First-principles data

Task: estimate the r2SCAN result for GeSi2C2Sn (Cm).
Answer: density of states within about 0.2 eV of the Fermi energy 0.050 states/eV per atom

Q: What does LDA give for the neutral V_Sb defect in tetradymite-type Sb2SeTe2 (under +2% of biaxial strain in the (0001) plane, 35-atom cell, from the pure elements) (remark: doubtful: it includes the strain energy of another functional's geometry)?
A: The energy of formation is 2.1 eV.